Calculated properties

Crystal, Symmetry, Case, Theory, Remark, Directional harmonic mean hole mass ⟨1/m_h*⟩⁻¹ [m0]
AlInB2N4, P3m1, 1 + 1 superlattice, RPBE, -, 0.833
ordered K₀.₅Na₀.₅Ta₀.₅Nb₀.₅O₃, R3, 1/1 superlattice, BLYP, doubtful, 1.702